Calculated properties

In on the Al site (In_Al) in Al2GaZnMg (I4mm) (1 out of 10) was studied in hybrid DFT (HSE06), where its density of states within about 0.4 eV of the Fermi level equals 0.204 states/eV per atom.
Within DFT (PBEsol), a (10-10) slab of AgCa2 (P-62m) (t_film = 21.2 Å) (remark: doubtful) is found to have a density of states within about 0.2 eV of the Fermi level of 0.804 states/eV per atom.
Within vdW-DF-cx, BiSb3P4S4 (P1) is found to have a mean electron effective mass of 0.35 m_e.
A (10-10) slab of HfSc2B6 (P6/mmm) (t_film = 18.8 Å) was studied in r2SCAN+SOC, where its work function equals 3.70 eV.
CdFe4Ta (F-43m) was studied in vdW-DF-cx, where its net magnetic moment equals 0.97 μB/atom.
Au4SiGeO6 (P1) was studied in PBEsol+D3(BJ) (remark: doubtful), where its hole mass (harmonic mean over directions) equals 1.191 m_e.
A (110) slab of BiAlPt2Zr2 (I-42d) (t_film = 8.9 Å) was studied in optB88-vdW, where its work function equals 3.73 eV.
A neutral Hf interstitial in HfTiBr6 (P-31m) (24-atom cell, from the pure elements) was studied in DFT (r2SCAN) (remark: doubtful: it includes the strain energy of another functional's geometry), where its formation energy equals 1.62 eV.
Within r2SCAN+rVV10, Mo3TaSe7Te (P3m1) is found to have a density of states within about 0.4 eV of the Fermi level of 0.230 states/eV per atom.
Within MS-PBEl, Ag on the Sn site (Ag_Sn) (6-fold site) in Sn3As2Se6 (P-3) (1 out of 9) is found to have a theoretical widest gap near the Fermi level of 0.708 eV and a theoretical gap between filled and empty levels of 0.000 eV.
P on the Se site (P_Se) (site 2 of 2) in ordered Mg0.5Zn0.5Se (Pmc21) (1 out of 16) was studied in DD-RSH-CAM, where its theoretical widest gap near the Fermi level equals 1.760 eV, its theoretical gap between filled and empty levels equals 1.661 eV, its net spin moment of the cell equals 1 μB and its largest spin moment on one atom equals 0.315 μB.
Within DFT (r2SCAN), Hg substituting for Zn (site 1 of 4) in IrCuZn6 (Pmm2) (1 in 24) is found to have a lattice constant a of 4.277 Å, a lattice constant b of 5.349 Å, a lattice constant c of 4.801 Å, a mean distance from the doped site to its 12 nearest neighbours of 2.762 Å and a change in volume per atom of 2.094 %.
Within AK13, GaAl3Hg2Se4 (Cm) (remark: doubtful) is found to have a mean electron effective mass of 0.53 m_e.
A (0001) slab of GaCo2Ge2 (P-3m1) (t_film = 14.1 Å) was studied in DFT (r2SCAN), where its density of states within about 0.2 eV of the Fermi level equals 0.394 states/eV per atom.
A (010) slab of In2F3 (C2/m) (t_film = 8.6 Å) was studied in AM05, where its ionization energy equals 5.05 eV.
Mn3Cr2V (P4/mmm) was studied in TM (remark: doubtful: it includes the strain energy of another functional's geometry), where its formation energy equals -0.05 eV/atom.
Within DFT (r2SCAN), a neutral V vacancy in V3Mo5 (Im-3m) (32-atom cell, Mo-rich) is found to have a formation energy of 3.66 eV.
Within DFT (PBEsol), a (11-20) slab of Ti2TaO6 (P-31m) (t_film = 9.9 Å) is found to have a work function of 4.35 eV.
A neutral H interstitial in HfPd2Ag (P4/mmm) (32-atom cell) was studied in DFT (r2SCAN), where its density of states within about 0.4 eV of the Fermi level equals 0.337 states/eV per atom.
Within hybrid DFT (HSE06), the (010) surface of Cd2HgO3 (Imm2) (5.4 Å film) is found to have an ionization energy of 6.14 eV.
Within DFT (PBEsol), the (10-10) surface of PdNiIn3 (P-3m1) (11.5 Å film) is found to have a surface energy of 1.33 J/m2.
Ag2ZnTiSe4 (C2) was studied in hybrid DFT (HSE06), where its theoretical band gap equals 1.81 eV.
Within HISS, I on the Te site (I_Te) (next to 1 Mo and 2 Ta) in Mo3TaSe6Te2 (P1) (1 out of 4) is found to have a density of states within about 0.4 eV of the Fermi level of 0.156 states/eV per atom.
VRu2Si (P42/mmc) was studied in HLE17, where its density of states within about 0.4 eV of the Fermi level equals 0.573 states/eV per atom, its spin polarisation near the Fermi level equals 69.41 % and its largest spin moment on one atom equals 1.742 μB.